According to RPBE, diffusion of the substitutional Ru–V_Al complex along the [1-10]-axis Σ3 (112) symmetric tilt grain boundary of RhAl (CsCl type) (remark: not checked against measurements; the defect's lowest form includes an antisite, and might come apart; not relaxed in its magnetic state) has an energy change on moving the defect from bulk RhAl to the boundary (negative if energetically favourable) of -1.00 eV.